Calculated properties

We ran r²SCAN with HSE06's shift on non-crystalline As–Sb–Te–Se (28 at.% As, 10 at.% Sb, 38 at.% Te and 24 at.% Se) (remark: a learned potential made the glass) and found that its refractive index (1550 nm) is 3.733.

When non-crystalline B–N (77 at.% B and 23 at.% N, 1.759 g/cm3) is calculated with r²SCAN+rVV10 (remark: a learned potential made the glass), the Young's modulus is 167 GPa, the average coordination number is 4.16, the mean nearest-neighbour bond distance is 1.665 Å, the formation energy per atom (E_form) is -0.173 eV atom⁻¹ and the pressure (p) is -4.8 GPa.

When amorphous Ge37As20S24Se19 is calculated with DFT (r2SCAN) (remark: a learned potential made the glass), the static dielectric constant is 13.6.

We ran DFT (r2SCAN) on non-crystalline InHfOx (In:Hf = 70:30) (remark: a learned potential made the glass) and found that its static dielectric constant is 17.5.

When amorphous Ge40Si21Se39 is calculated with r²SCAN with HSE06's shift (remark: a learned potential made the glass; this method failed a lab check: Tauc gap, between like materials), the theoretical Tauc gap is 1.04 eV.

When non-crystalline InSiSnOx (In:Si:Sn = 48:30:22) is calculated with r²SCAN+rVV10 (remark: a learned potential made the glass), the mass density ρ_m is 5.444 g cm⁻³, the Young's modulus is 96.4 GPa, the average cation CN is 5.15, the mean nearest-neighbour bond distance is 2.009 Å and the formation energy per atom (E_form) is -2.14 eV atom⁻¹.

We ran r²SCAN with HSE06's shift on non-crystalline Ga–As–Se (17 at.% Ga, 48 at.% As and 35 at.% Se) (remark: a learned potential made the glass; this method failed a lab check: Tauc gap, between like materials) and found that its theoretical Tauc gap is 1.18 eV.

We ran r²SCAN+rVV10 on non-crystalline HfSrYOx (Hf:Sr:Y = 55:36:9) (remark: a learned potential made the glass) and found that its mass density ρ_m is 7.033 g cm⁻³, its Young's modulus is 90.5 GPa, its average cation CN is 6.16, its mean nearest-neighbour bond distance is 2.286 Å and its formation energy per atom (E_form) is -3.61 eV atom⁻¹.

We ran r²SCAN with HSE06's shift on non-crystalline Ge–As–Te–Se (48 at.% Ge, 14 at.% As, 30 at.% Te and 8 at.% Se) (remark: a learned potential made the glass; this method failed a lab check: Tauc gap, between like materials) and found that its theoretical Tauc gap is 0.396 eV.

When non-crystalline Al-B-O-N (cation ratio Al:B = 51:49, N/(N+O) = 0.32) is calculated with DFT (r2SCAN) (remark: a learned potential made the glass), the static dielectric constant is 7.02.

When non-crystalline ZnSnGaOx (Zn:Sn:Ga = 56:24:20) is calculated with DFT (r2SCAN) (remark: a learned potential made the glass), the static dielectric constant is 14.4.

We ran DFT (r2SCAN) on non-crystalline SiSrAlOx (Si:Sr:Al = 37:37:26) (remark: a learned potential made the glass) and found that its static dielectric constant is 8.82.

We ran DFT (r2SCAN) on non-crystalline Al-Hf-Si-O-N (cation ratio Al:Hf:Si = 40:38:22, N/(N+O) = 0.23) (remark: a learned potential made the glass) and found that its static dielectric constant is 13.1.

We ran DFT (r2SCAN) on non-crystalline AlHfSiOx (Al:Hf:Si = 47:35:18) (remark: a learned potential made the glass) and found that its static dielectric constant is 11.1.

When non-crystalline BSiZrOx (B:Si:Zr = 45:30:25) is calculated with DFT (r2SCAN) (remark: a learned potential made the glass), the static dielectric constant is 6.99.

When non-crystalline Ge–As–Se (45 at.% Ge, 17 at.% As and 38 at.% Se) is calculated with r²SCAN+rVV10 (remark: a learned potential made the glass), the mass density ρ_m is 4.803 g cm⁻³, the Young's modulus is 36.2 GPa, the average coordination number is 3.09, the mean nearest-neighbour bond distance is 2.463 Å and the formation energy per atom (E_form) is -0.0614 eV atom⁻¹.

We ran r²SCAN+rVV10 on non-crystalline Sb–Se–S (20 at.% Sb, 32 at.% Se and 48 at.% S) (remark: a learned potential made the glass) and found that its mass density ρ_m is 3.827 g cm⁻³, its Young's modulus is 15.6 GPa, its mean nearest-neighbour bond distance is 2.400 Å and its formation energy per atom (E_form) is -0.0225 eV atom⁻¹.

We ran r²SCAN+rVV10 on non-crystalline Si-B-O-N (cation ratio Si:B = 90:10, N/(N+O) = 0.25) (remark: a learned potential made the glass) and found that its mass density ρ_m is 2.353 g cm⁻³, its Young's modulus is 95.7 GPa, its average cation CN is 3.86, its mean nearest-neighbour bond distance is 1.639 Å and its formation energy per atom (E_form) is -2.35 eV atom⁻¹.

When non-crystalline hafnium silicon oxide (Hf₀.₆₁Si₀.₃₉O₂) is calculated with r²SCAN+rVV10 (remark: a learned potential made the glass), the mass density ρ_m is 6.662 g cm⁻³, the Young's modulus is 116 GPa, the average cation CN is 5.38, the mean nearest-neighbour bond distance is 1.963 Å and the formation energy per atom (E_form) is -3.40 eV atom⁻¹.

When non-crystalline ZrTaHfOx (Zr:Ta:Hf = 59:34:7) is calculated with r²SCAN with HSE06's shift (remark: a learned potential made the glass), the theoretical Tauc gap is 4.83 eV and the refractive index (633 nm) is 2.159.

When non-crystalline SiAlMgOx (Si:Al:Mg = 62:26:12) is calculated with DFT (r2SCAN) (remark: a learned potential made the glass), the static dielectric constant is 5.04.

When non-crystalline AlTaOx (Al:Ta = 72:28) is calculated with r²SCAN+rVV10 (remark: a learned potential made the glass), the mass density ρ_m is 4.902 g cm⁻³, the Young's modulus is 118 GPa, the average cation CN is 4.76, the mean nearest-neighbour bond distance is 1.852 Å and the formation energy per atom (E_form) is -3.14 eV atom⁻¹.

When amorphous Al42Hf37Zr21 oxide is calculated with r²SCAN+rVV10 (remark: a learned potential made the glass), the mass density ρ_m is 6.422 g cm⁻³, the Young's modulus is 145 GPa, the average cation CN is 5.78, the mean nearest-neighbour bond distance is 2.012 Å and the formation energy per atom (E_form) is -3.51 eV atom⁻¹.

When amorphous Zr59Hf41 oxide is calculated with DFT (r2SCAN) (remark: a learned potential made the glass), the static dielectric constant is 22.8.